Calculations on substitutional aluminum on the silicon site (12-fold site) in TiSi2 in C2/c (substitution level 1/20) with MACE-MPA-0 (machine-learned potential) yield a substitution energy of 0.26 eV.
Calculations on substitutional chlorine on the nitrogen site (next to 4 Hf and 2 Ti) in ordered Hf0.5Zr0.25Ti0.25N in Pmmm (substitution level 1/16) with MACE-MPA-0 (machine-learned potential) yield a substitution energy of 4.47 eV.
With SCAN, we obtain for substitutional yttrium on the strontium site in C15 SrPt2 (substitution level 1/8) (remark: doubtful: it includes the strain energy of another functional's geometry) a substitution energy of -0.83 eV.
Calculations on Y substituting for Hf in HfSiO4 in Cmmm (1 in 4) with PET-OMAD-S (machine-learned potential) yield a substitution energy of 2.82 eV.
With PBEsol, we obtain for substitutional magnesium on the indium site in In2Ge2O7 in Fd-3m (substitution level 1/8) a substitution energy of -0.80 eV.
With PBE, we obtain for substitutional tin on the tantalum site (site 2 of 2) in Ta2Nb4C3 in Cm (substitution level 1/6) (remark: doubtful: it includes the strain energy of another functional's geometry) a substitution energy of 3.02 eV.
Calculations on Y substituting for Ba in cubic BaF2 in Fm-3m (1 in 8) with PBEsol yield a substitution energy of 1.36 eV.
With r2SCAN, we obtain for substitutional cadmium on the aluminum site in cubic AlP (substitution level 1/16) (remark: doubtful: it includes the strain energy of another functional's geometry) a substitution energy of 2.31 eV.
Calculations on substitutional gallium on the germanium site (site 1 of 2) in ScGe2SbTe5 in P3m1 (substitution level 1/8) with SevenNet-0 (machine-learned potential) (remark: doubtful: it includes the strain energy of another functional's geometry) yield a substitution energy of -0.07 eV.
With PBEsol, we obtain for substitutional zirconium on the tantalum site in Ta2O5 in Pbam (substitution level 1/8) a substitution energy of 0.90 eV.
With rev-vdW-DF2, we obtain for substitutional silicon on the antimony site in Ge2InSbSe5 in P3m1 (substitution level 1/4) (remark: doubtful) a substitution energy of 0.12 eV.
With r2SCAN, we obtain for substitutional titanium on the niobium site in ZrNbC2 in R-3m (substitution level 1/7) a substitution energy of -0.46 eV.
Calculations on substitutional bismuth on the tin site in Sn2CSi in P-4m2 (substitution level 1/16) with r2SCAN yield a substitution energy of 1.15 eV.
With PBE, we obtain for substitutional chlorine on the oxygen site in ordered Mg0.5Zn0.5O in R-3m (substitution level 1/14) a substitution energy of 4.70 eV.
Calculations on substitutional indium on the tin site in Heusler LiAg2Sn (substitution level 1/8) with r2SCAN yield a substitution energy of -0.15 eV.
With AM05, we obtain for substitutional copper on the nickel site in K2NiF4 in I4/mmm (substitution level 1/4) (remark: doubtful: it includes the strain energy of another functional's geometry) a substitution energy of 0.53 eV.
Calculations on substitutional tin on the magnesium site (site 2 of 2) in ordered MgGe0.5Si0.5O3 in R3 (substitution level 1/8) with PBEsol+D3(BJ) (remark: doubtful: it includes the strain energy of another functional's geometry) yield a substitution energy of 5.99 eV.
With PBE, we obtain for Ga substituting for Zn in CdZnSSe in R3m (1 in 7) a substitution energy of 0.94 eV.
Calculations on substitutional nitrogen on the oxygen site (next to 2 Zr) in NbZrO4 in P-4m2 (substitution level 1/16) with PBE yield a substitution energy of 2.33 eV.
Calculations on Pb substituting for Ti in δ-TiH2 in Fm-3m (1 in 8) with PET-OMat-S (machine-learned potential) yield a substitution energy of 4.22 eV.
With r2SCAN, we obtain for substitutional zinc on the indium site (next to 1 As and 3 P) in In6P5As in C222 (substitution level 1/12) a substitution energy of 0.83 eV.
Calculations on substitutional lead on the bismuth site in Ni2AsBi in P-6m2 (substitution level 1/8) with MACE-MPA-0 (machine-learned potential) yield a substitution energy of 0.21 eV.
With MACE-MPA-0 (machine-learned potential), we obtain for Mo substituting for Hf in HfZrW4 in F-43m (1 in 4) a substitution energy of 1.84 eV.
With PBEsol, we obtain for substitutional boron on the silicon site (site 1 of 3) in SnSi2Ge3 in P2 (substitution level 1/8) (remark: doubtful) a substitution energy of 0.95 eV.